Computed values

Compound & Space group & Method & Shear modulus G [GPa] & Young's modulus [GPa] \\
\hline
La3Tb & #139 & r2SCAN & 11 & 29 \\
LaN2 & #15 & r2SCAN & 44 & 117 \\